Computed values

Mn4LiNaS8 (F-43m) (external pressure of 15 GPa) was studied in r²SCAN, where its net magnetization equals 0.72 Bohr magnetons per atom.